Simulation summary

HSE06 hybrid DFT run on substitutional F at the O site in amorphous InGaZnO4 quenched at 3 K/ps (remark: a learned potential made the glass; not checked against measurements) finished: standard deviation across sites of the reaction energy ΔE for V_O (q = 0) + ½F2 → filled vacancy (q = +1) at E_F = E_CBM = 0.40 eV, standard deviation across sites of the reaction energy ΔE for V_O (q = +2) + ½F2 → filled vacancy (q = +1) at E_F = E_CBM = 0.70 eV